| crystal | system | theory | remark | effective coordination number in cation layer 7, counted from the positively polarized surface | effective coordination number in cation layer 8, counted from the positively polarized surface |
|---|---|---|---|---|---|
| a free-standing (101) film of 8 cation layers cut from polar orthorhombic (Pca21) HfO2 | polar axis c, with 1 × (O replaced by 2 Cl) on each face per 36 Å² cell, faces named by its polarization as cut | r2SCAN+rVV10 | not checked against measurements; the film left that phase as it relaxed, and what it became depends on the search | 6.3 | 5.8 |